First-principles data

We ran hybrid DFT (HSE06) on a substitutional C impurity at the O site in periclase (MgO) (charge 0, spin 1, about D3d symmetry, nucleus: O with 6 Mg at 2.10 Å, 5.95 Å from the atom with the most spin, mean of 6 alike) and found that its ¹⁷O principal hyperfine coupling constant (smallest in magnitude) is -0.07 MHz, its ¹⁷O HFC principal value Aii (second largest in magnitude) is -0.10 MHz, its largest-magnitude principal value of the ¹⁷O hyperfine tensor is -0.56 MHz and its core-polarization contribution to the ¹⁷O isotropic hyperfine coupling constant is 0.09 MHz.

We ran hybrid DFT (HSE06) on a Zn vacancy defect paired with a substitutional Si impurity at the Zn site in wurtzite ZnO (charge +2, spin 1, about Cs symmetry, nucleus: O with 4 Zn at 1.95 to 1.99 Å, 3.02 Å from the atom with the most spin, mean of 2 alike) and found that its ¹⁷O principal hyperfine coupling constant (smallest in magnitude) is 0.80 MHz, its ¹⁷O HFC principal value Aii (second largest in magnitude) is 0.82 MHz, its largest-magnitude principal value of the ¹⁷O hyperfine tensor is -8.79 MHz and its core-polarization contribution to the ¹⁷O isotropic hyperfine coupling constant is 2.67 MHz.

We ran hybrid DFT (HSE06) on a Si vacancy defect in alpha-quartz SiO2 (charge -1, spin 1/2, about C1 symmetry, nucleus: O with 2 Si at 1.60 to 1.78 Å, part of the defect, 3.0 Å from the atom with the most spin) (remark: this charge is never the stable one) and found that its ¹⁷O principal hyperfine coupling constant (smallest in magnitude) is 0.47 MHz, its ¹⁷O HFC principal value Aii (second largest in magnitude) is -0.55 MHz, its largest-magnitude principal value of the ¹⁷O hyperfine tensor is 0.57 MHz and its core-polarization contribution to the ¹⁷O isotropic hyperfine coupling constant is 0.01 MHz.

When an O vacancy defect in rutile (TiO2) (charge 0, spin 1, about C1 symmetry, nucleus: O with 3 Ti at 1.75 to 2.03 Å, 5.78 Å from the atom with the most spin) is calculated with hybrid DFT (HSE06), the ¹⁷O principal hyperfine coupling constant (smallest in magnitude) is 0.68 MHz, the ¹⁷O HFC principal value Aii (second largest in magnitude) is 3.67 MHz, the largest-magnitude principal value of the ¹⁷O hyperfine tensor is 4.91 MHz and the core-polarization contribution to the ¹⁷O isotropic hyperfine coupling constant is -0.69 MHz.

When a vacancy of In in bixbyite In2O3 (Ia-3) (charge 0, spin 1/2, on the In site with 6 O at a mean 2.19 Å, about C2 symmetry, nucleus: O with 4 In at 2.16 to 2.23 Å, 2.78 Å from the atom with the most spin, mean of 2 alike) is calculated with hybrid DFT (HSE06), the ¹⁷O principal hyperfine coupling constant (smallest in magnitude) is -1.41 MHz, the ¹⁷O HFC principal value Aii (second largest in magnitude) is -1.62 MHz, the largest-magnitude principal value of the ¹⁷O hyperfine tensor is -11.1 MHz and the core-polarization contribution to the ¹⁷O isotropic hyperfine coupling constant is 2.45 MHz.

When N on O's site in monoclinic HfO2 (P21/c) (charge 0, spin 1/2, on the O site with 3 Hf at a mean 2.08 Å, about C1 symmetry, nucleus: O with 3 Hf at 2.04 to 2.14 Å, 2.8 Å from the atom with the most spin) is calculated with hybrid DFT (HSE06) (remark: this charge is never the stable one), the ¹⁷O principal hyperfine coupling constant (smallest in magnitude) is -3.32 MHz, the ¹⁷O HFC principal value Aii (second largest in magnitude) is -3.58 MHz, the largest-magnitude principal value of the ¹⁷O hyperfine tensor is -18.8 MHz and the core-polarization contribution to the ¹⁷O isotropic hyperfine coupling constant is 4.10 MHz.

When a substitutional Fe impurity at the Zr site in baddeleyite (ZrO2) (charge -1, spin 5/2, about C1 symmetry, nucleus: O with 3 Zr at 2.13 to 2.24 Å and 1 Fe at 2.17 Å, 2.17 Å from the atom with the most spin) is calculated with hybrid DFT (HSE06), the ¹⁷O principal hyperfine coupling constant (smallest in magnitude) is -5.08 MHz, the ¹⁷O HFC principal value Aii (second largest in magnitude) is -5.79 MHz, the largest-magnitude principal value of the ¹⁷O hyperfine tensor is -13.1 MHz and the core-polarization contribution to the ¹⁷O isotropic hyperfine coupling constant is 2.00 MHz.

We ran hybrid DFT (HSE06) on Rh on Ga's site in InGaZnO4 (P2/m) (Ga and Zn ordered in rows, charge +1, spin 1/2, about Cs symmetry, nucleus: O with 1 Rh at 1.99 Å and 3 In at 2.22 to 2.28 Å, 1.99 Å from the atom with the most spin) and found that its ¹⁷O principal hyperfine coupling constant (smallest in magnitude) is -1.27 MHz, its ¹⁷O HFC principal value Aii (second largest in magnitude) is 2.42 MHz, its largest-magnitude principal value of the ¹⁷O hyperfine tensor is -5.16 MHz and its core-polarization contribution to the ¹⁷O isotropic hyperfine coupling constant is -0.12 MHz.

We ran hybrid DFT (HSE06) on Si on Hf's site in HfSiO4 (I41/amd) (charge -1, spin 1/2, about C1 symmetry, nucleus: O with 2 Si at 1.65 to 1.75 Å and 1 Hf at 2.35 Å, 1.75 Å from the atom with the most spin) and found that its ¹⁷O principal hyperfine coupling constant (smallest in magnitude) is -70.4 MHz, its ¹⁷O HFC principal value Aii (second largest in magnitude) is -70.7 MHz, its largest-magnitude principal value of the ¹⁷O hyperfine tensor is -93.6 MHz and its core-polarization contribution to the ¹⁷O isotropic hyperfine coupling constant is 4.70 MHz.

We ran hybrid DFT (HSE06) on an O interstitial in monoclinic Ga2O3 (charge +1, spin 1/2, about C1 symmetry, nucleus: O with 3 Ga at 1.84 to 1.94 Å, 2.54 Å from the atom with the most spin) and found that its ¹⁷O principal hyperfine coupling constant (smallest in magnitude) is -3.33 MHz, its ¹⁷O HFC principal value Aii (second largest in magnitude) is -3.66 MHz, its largest-magnitude principal value of the ¹⁷O hyperfine tensor is -18.9 MHz and its core-polarization contribution to the ¹⁷O isotropic hyperfine coupling constant is 3.95 MHz.

We ran hybrid DFT (HSE06) on a substitutional Sb impurity at the Al site in sapphire (Al2O3) (charge -3, spin 1/2, about C1 symmetry, nucleus: O with 4 Al at 1.82 to 2.00 Å, 3.0 Å from the atom with the most spin) (remark: this charge is never the stable one) and found that its ¹⁷O principal hyperfine coupling constant (smallest in magnitude) is -90.7 MHz, its ¹⁷O HFC principal value Aii (second largest in magnitude) is -90.7 MHz, its largest-magnitude principal value of the ¹⁷O hyperfine tensor is -113 MHz and its core-polarization contribution to the ¹⁷O isotropic hyperfine coupling constant is 4.22 MHz.

We ran hybrid DFT (HSE06) on Cu on Hf's site in HfZrO4 (Pc) (polar orthorhombic phase, Hf and Zr in alternate (001) planes, charge 0, spin 3/2, about C1 symmetry, nucleus: O with 1 Cu at 1.96 Å and 2 Zr at 2.03 to 2.15 Å, 1.96 Å from the atom with the most spin) (remark: a lower, rearranged state exists) and found that its ¹⁷O principal hyperfine coupling constant (smallest in magnitude) is -7.18 MHz, its ¹⁷O HFC principal value Aii (second largest in magnitude) is -7.94 MHz, its largest-magnitude principal value of the ¹⁷O hyperfine tensor is -43.5 MHz and its core-polarization contribution to the ¹⁷O isotropic hyperfine coupling constant is 10.1 MHz.

We ran hybrid DFT (HSE06) on P on Si's site next to interstitial H in Si2N2O (Cmc21) (charge -1, spin 1/2, about C1 symmetry, nucleus: O with 1 P at 1.63 Å and 1 Si at 1.64 Å, 1.63 Å from the atom with the most spin) (remark: this charge is never the stable one) and found that its ¹⁷O principal hyperfine coupling constant (smallest in magnitude) is 1.04 MHz, its ¹⁷O HFC principal value Aii (second largest in magnitude) is 3.44 MHz, its largest-magnitude principal value of the ¹⁷O hyperfine tensor is -26.3 MHz and its core-polarization contribution to the ¹⁷O isotropic hyperfine coupling constant is 6.83 MHz.